Computed values

1. Ge(100)-(2×1), with one SH and one H on each dimer, and every SH on the same side of the row, band of the S-H stretch of SH bonded to Ge and Hf (one mode per cell) at the reacting site after the step S-H* + HfCl4 → S-HfCl3* + HCl, 1.3 nm² cell: r2SCAN+rVV10 (remark: the product may have lower forms) mean bond distance of the stretching bonds 1.346 Å, Cartesian force constant of the bonded pair projected onto the bond axis 24.5 eV/Å²
2. α-cristobalite SiO2(101) with 4.9 single silanols per nm², band of the Hf-O stretch of OH bonded to Hf (mixed with the Ti-O stretch of O bonded to C, Hf and Ti; Hf-O stretch of O bonded to Hf and Ti; 2 modes per cell) at the reacting site after the step Hf-O-H* + Ti(OMe)4 → Hf-O-Ti(OMe)3* + MeOH (earlier: HfCl4 binds at O-H and loses Cl as HCl, then H2O replaces the grafted group's Cl with OH, releasing HCl (three times)), 1.6 nm² cell: r2SCAN+rVV10 (remark: the product may have lower forms) mean bond distance of the stretching bonds 2.046 Å, Cartesian force constant of the bonded pair projected onto the bond axis 11.9 eV/Å²
3. bare (110)-oriented Mo, band of the antisymmetric N-C stretch of CH3 bonded to N (mixed with the rock of CH3 bonded to N; one mode per cell) at the reacting site before the step NMe2* → MeN=CH2* + H* (earlier: NMe2 is adsorbed alone), slab model with a cell area of 1.1 nm²: PBEsol mean bond distance of the stretching bonds 1.464 Å
4. InGaZnO₄ (amorphous, surface OH: 6.9 nm⁻²), band of the Ga-O stretch of OH bonded to two Ga (mixed with the In-O stretch of OH bonded to Ga and In; the lower in wavenumber of 2 such; one mode per cell) at the reacting site after the step O-GaMe2* + H2O → O-GaMe(OH)* + CH4 (earlier: GaMe3 binds at O-H and loses Me as CH4), slab model with a cell area of 1.2 nm²: r2SCAN+rVV10 (remark: one small patch, and a learned potential made the glass; the product may have lower forms) mean bond distance of the stretching bonds 1.991 Å, Cartesian force constant of the bonded pair projected onto the bond axis 5.6 eV/Å²